DFT results

* O vacancy near the amorphous SiO2/amorphous InGaZnO4 interface (model 2), interface 1, depth 3.2 Å into a-InGaZnO4, CN(Ga) = 2, CN(Zn) = 1: HSE06 (remark: one site in one model; a metastable level; the glass itself may hold the carrier; a nearby site is lower; a lower state of another sort isn't counted; not converged with the cell's size; a lower structure may be missing; this method missed its lab check) defect level (+2/+1) above E_V of a-InGaZnO4 2.47 eV, conduction band minimum of amorphous InGaZnO4 minus the (+2/+1) charge transition level 0.15 eV, defect level (+2/+1) above E_V of a-SiO2 3.93 eV, conduction band minimum of amorphous SiO2 minus the (+2/+1) charge transition level 3.54 eV